DFT results

Task: estimate the PET-OMAD-S (machine-learned potential) result for Ag5Ga3 (space group C2/m).
Answer: ΔEf 0.0 eV per atom

Task: estimate the DFT (PBEsol) result for Ga₂AlPS₃ (space group Cm) (remark: without LO-TO splitting).
Answer: top zone-centre optical mode 499 cm-1

Task: estimate the vdW-DF-cx result for Ti₂ZnN MAX phase (shear strain of +3.38% between the [0001] and [112̄0] directions).
Answer: DOS within ~0.2 eV of EF 0.557 states/eV per atom

Task: estimate the DFT (PBEsol) result for Li₃AgSc₄Se₈ (space group P3̄m1).
Answer: elastic-constant Debye temperature TD 314.2 K

Task: estimate the ωB97X result for LuHI₂ (space group P6₃/mmc) (uniaxially strained by +1.6% along [112̄0], zero transverse strain).
Answer: computed smallest direct gap 8.523 eV

Q: What does optB88-vdW give for Pd3Ag2Bi (space group Cmmm) (on the lattice of Pd3Ag2Sn)?
A: The computed Eg is 0.0 eV.

Q: What does DFT (LDA) give for MnPtCu₂ (space group P4/mmm)?
A: The bulk elastic modulus is 199 GPa.

Q: What does DFT (PBEsol) give for Ru₁₃Sn₃ (space group Pm3̄m) (at the lattice parameters of Fe₁₃Sn₃)?
A: The DOS within ~0.4 eV of EF is 1.374 states/eV per atom, the degree of spin polarisation around EF is -3.60 % and the highest spin moment of any atom is 0.926 Bohr magnetons.